Calculated properties

formula; space group; case; theory; remark; result; experiment
tetragonal BaNi₂As₂ (100) surface; -; 8.2-Å-thick slab; DFT-PBEsol; -; surface energy γ 0.79 J m-2; -
ordered RuGe₀.₅Si₀.₅ (100) surface; P2₁; 4.8-Å-thick slab; PET-OMat-S (machine-learned potential); -; surface energy γ 1.72 J m-2; -
clinocervantite (SbO₂); -; -; SevenNet-l3i5 (machine-learned potential); -; E_form -1.37 eV atom⁻¹; SbO2 (phase not stated): formation enthalpy -447.99 kJ/mol (298 K)
Lu₄S₅O (100) surface; C2; 14.7-Å-thick slab; DFT-r2SCAN; -; surface energy γ 0.71 J m-2; -
TiGeSi; C2/c; (001) surface, 10.9 Å film; DFT-PBE; -; electron work function 3.92 eV; -
InAlN2; R3m; Zn substituting for In, 1 in 7; DFT-PBEsol; -; substitution energy E_sub 0.81 eV; -
hcp Hf; P63/mmc; (11-20) surface, 9.6 Å film; WC; -; electron work function 2.72 eV; Hf (P63/mmc): work function 3.6 eV (Richardson value, thermionic emission)
Cd₃S₂Se; P-3m1; -; DFT (LDA); doubtful: it includes the strain energy of another functional's geometry; E_form -0.53 eV atom⁻¹; -